crystal & case & method & remark & result \\
\hline
interface between Gd$_{3}$Si$_{5}$ and Si(100), with La segregated at the interface & - & r²SCAN with HSE06 band edges & this method failed its lab check; 4f levels left out & Schottky barrier Φ$_{n}$ 0.20 eV; Schottky barrier Φ$_{p}$ 0.92 eV \\
P41212 SiO2(101) on R-3 NiTiO3(0001) & - & r²SCAN+rVV10 with HSE06 band edges & - & valence band offset E$_{v}$(SiO$_{2}$) − E$_{v}$(NiTiO$_{3}$) -1.59 eV; conduction band offset E$_{c}$(SiO$_{2}$) − E$_{c}$(NiTiO$_{3}$) 1.80 eV \\
Ti$_{3}$B$_{4}$(001) deposited on ScPtSb(110) & - & r²SCAN+rVV10 & this method failed a lab check: work of separation & W$_{sep}$ 2.44 J/m2 \\
interface between PtZn and Ge(100) & - & r²SCAN & - & specific interfacial energy 0.80 J/m2 \\
interface between V$_{3}$Rh and O-terminated diamond(100) & - & r²SCAN with HSE06 band edges & this method failed its lab check & Schottky barrier Φ$_{n}$ 2.99 eV; Schottky barrier Φ$_{p}$ 2.31 eV \\
P21/m HfS3(001) on R-3 CaMgC2O6(21-34) & - & r²SCAN+rVV10 with HSE06 band edges & - & valence band offset E$_{v}$(HfS$_{3}$) − E$_{v}$(CaMgC$_{2}$O$_{6}$) 1.41 eV; conduction band offset E$_{c}$(HfS$_{3}$) − E$_{c}$(CaMgC$_{2}$O$_{6}$) -3.85 eV \\
AgNbO$_{3}$/BiScO$_{3}$ heterojunction, strained to BiScO$_{3}$ (001) & - & a dielectric-dependent hybrid + SOC & this method failed a lab check: barrier for electrons & conduction band offset E$_{c}$(BiScO$_{3}$) − E$_{c}$(AgNbO$_{3}$) 1.124 eV \\
interface between HfB$_{2}$ and AlGaN$_{2}$(000-1) & - & r²SCAN with HSE06 band edges & this method failed its lab check & Schottky barrier Φ$_{n}$ 3.71 eV; Schottky barrier Φ$_{p}$ 0.48 eV \\
cubic HfO$_{2}$(110) contacted by TiSi$_{2}$(021) [Cmcm] & - & r²SCAN+rVV10 with HSE06 band edges & this method failed a lab check: a barrier's change between two metals on one substrate & Schottky barrier Φ$_{n}$ 1.42 eV; Schottky barrier Φ$_{p}$ 4.01 eV \\
As$_{2}$O$_{5}$(100)/PbS(100) & - & r²SCAN+rVV10 with HSE06 band edges & - & valence band offset E$_{v}$(As$_{2}$O$_{5}$) − E$_{v}$(PbS) -3.34 eV \\
crystalline Nb$_{3}$HfN$_{4}$–Al$_{2}$O$_{3}$ interface, with 7 interfacial O atoms per nm² & - & r²SCAN & a learned potential made the glass & electrode work function (WF) after interface cleavage 5.856 eV \\
film of La$_{0.7}$Al$_{0.3}$O$_{1.5}$ on 1L WS$_{2}$ & - & dielectric-dependent PBE0 & a learned potential made the glass; this method failed its lab check & computed energy gap of the insulator 5.507 eV \\
interface between YCu$_{2}$ and BAs(110) & - & r²SCAN & - & specific interfacial energy -0.37 J/m2 \\
TiSi$_{2}$(010) [Cmcm] deposited on SrBr$_{2}$(001) & - & r²SCAN+rVV10 & this method failed a lab check: work of separation & W$_{sep}$ 0.67 J/m2 \\
Nb$_{4}$O$_{5}$(100) deposited on AlInP$_{2}$(100) [zincblende (110)] & - & r²SCAN+rVV10 & - & shortest film–substrate distance 1.77 Å; interfacial dipole -1.16 eV \\
WSi2 on Si(110), with segregated Er & - & r²SCAN with HSE06 band edges & this method failed its lab check; 4f levels left out & Schottky barrier Φ$_{n}$ 0.55 eV; Schottky barrier Φ$_{p}$ 0.57 eV \\
BeTe(110)/CuAlSe$_{2}$(110), fit 3 & - & r²SCAN+rVV10 & this method missed its lab check & valence band offset E$_{v}$(BeTe) − E$_{v}$(CuAlSe$_{2}$) 0.26 eV; conduction band offset E$_{c}$(BeTe) − E$_{c}$(CuAlSe$_{2}$) 0.77 eV \\
Pt(111) on Pt-ended PtCoO2(0001) (delafossite structure) & - & r²SCAN+rVV10 & - & W$_{sep}$ 5.09 J/m2; work of adhesion (limited to the metal's work of cohesion) 4.20 J/m2; Young's contact angle 0 °; metal–substrate distance 2.33 Å \\
WC(10-10) deposited on SrS(100) & - & r²SCAN+rVV10 & this method failed a lab check: work of separation & W$_{sep}$ 0.86 J/m2 \\
Mo(110) on MgSiN2(010) (β-NaFeO2 structure) & - & r²SCAN+rVV10 & - & metal–substrate distance 1.84 Å \\
interface between ZrRu$_{2}$ and Si(100) & - & r²SCAN with HSE06 band edges & this method failed its lab check & Schottky barrier Φ$_{n}$ 0.44 eV; Schottky barrier Φ$_{p}$ 0.68 eV \\
Br as an interstitial at the interface of Si0.5Ge0.5 on Si(110) & 0.6×10¹⁴ per cm² & r²SCAN & another sort of site lies lower; the alloy is an ordered stand-in & ΔE$_{seg}$ (bulk Si → interface) -0.24 eV; ΔE$_{seg}$ (Si$_{0.5}$Ge$_{0.5}$ bulk → interface) 0.03 eV \\
Pt(111) deposited on SeO$_{2}$(100) & - & r²SCAN+rVV10 & - & shortest film–substrate distance 2.10 Å; interfacial dipole 0.59 eV \\
Hf$_{3}$Ge(110) deposited on HfRu(110) & - & r²SCAN+rVV10 & - & W$_{sep}$ 4.12 J/m2; shortest film–substrate distance 2.50 Å; Φ(Hf$_{3}$Ge) − Φ(HfRu) -0.54 eV \\